Y2Co2Te (P63/mmc)
functional: r²SCAN
electric field gradient (EFG) Vzz at yttrium nuclei: -4.47 ×10²¹ V/m²
EFG asymmetry parameter η at the Y site: 0.00
electric field gradient (EFG) Vzz at cobalt nuclei: 2.11 ×10²¹ V/m²
EFG asymmetry parameter η at the Co site: 0.00
unsigned quadrupole coupling constant (QCC) of Co: 21.4 MHz
highest Co NQR frequency: 4.58 MHz